First-principles data

compound & symmetry & theory & remark & result \\
\hline
Ir$_3$La$_2$Ni & R$\bar{3}$m, No. 166 & SevenNet-l3i5 (machine-learned potential) & - & shear modulus (VRH average) 41.89 GPa; isotropic Young's modulus in the Voigt–Reuss–Hill (VRH) scheme 114.9 GPa; C$_{11}$ 219.0 GPa; C$_{12}$ 129.2 GPa; C$_{13}$ 109.0 GPa; C$_{33}$ 212.9 GPa \\
AsF$_5$ORb$_2$ & I4mm, No. 107 & DFT-PBEsol & - & shear modulus (VRH average) 7.77 GPa; isotropic Young's modulus in the Voigt–Reuss–Hill (VRH) scheme 20.35 GPa; C$_{11}$ 29.14 GPa; C$_{12}$ 12.31 GPa; C$_{13}$ 12.71 GPa \\
AlCa$_5$Mg$_4$ & P4/mmm, No. 123 & PET-OMat-S (machine-learned potential) & - & shear modulus (VRH average) 14.41 GPa; isotropic Young's modulus in the Voigt–Reuss–Hill (VRH) scheme 36.56 GPa; C$_{11}$ 34.51 GPa; C$_{12}$ 23.95 GPa; C$_{13}$ 21.73 GPa; C$_{33}$ 33.39 GPa \\
FeCoNi3 & R3m & PET-OMat-S (machine-learned potential) & - & shear modulus (VRH average) 88.87 GPa; isotropic Young's modulus in the Voigt–Reuss–Hill (VRH) scheme 227.6 GPa; C$_{11}$ 316.6 GPa; C$_{12}$ 122.5 GPa; C$_{13}$ 79.65 GPa; C$_{33}$ 359.3 GPa \\
In$_2$Pd$_4$ScZn & Immm, No. 71 & MACE-MPA-0 (machine-learned potential) & doubtful: it relaxed to a cell whose proportions differ from the given one's by over 8% & shear modulus (VRH average) 29.05 GPa; isotropic Young's modulus in the Voigt–Reuss–Hill (VRH) scheme 79.97 GPa; ω$_{max}$(Γ) of the simulation cell 204.1 1/cm; isotropic Poisson ratio (VRH) 0.377; longitudinal wave velocity of the polycrystalline aggregate 3.968 km s⁻¹; shear sound speed (polycrystalline) 1.765 km s⁻¹ \\
ordered ZrSe$_{0.5}$S$_{1.5}$ & Pm, No. 6 & rVV10 & - & shear modulus (VRH average) 23.40 GPa; isotropic Young's modulus in the Voigt–Reuss–Hill (VRH) scheme 58.10 GPa; isotropic Poisson ratio (VRH) 0.241 \\
CaIn$_2$S$_4$ (calcium indium sulfide) & I422, No. 97 & PET-MAD-S 1.6+D3(BJ) (machine-learned potential) & - & shear modulus (VRH average) 16.32 GPa; isotropic Young's modulus in the Voigt–Reuss–Hill (VRH) scheme 42.97 GPa; C$_{11}$ 49.82 GPa; C$_{12}$ 34.04 GPa; C$_{13}$ 18.17 GPa; C$_{33}$ 124.5 GPa \\
AuPO$_4$ (gold(III) phosphate) & I$\bar{4}$, No. 82 & DFT-PBEsol & - & shear modulus (VRH average) 44.59 GPa; isotropic Young's modulus in the Voigt–Reuss–Hill (VRH) scheme 107.4 GPa; C$_{11}$ 236.4 GPa; C$_{12}$ -52.33 GPa; C$_{13}$ 39.62 GPa; C$_{33}$ 62.82 GPa \\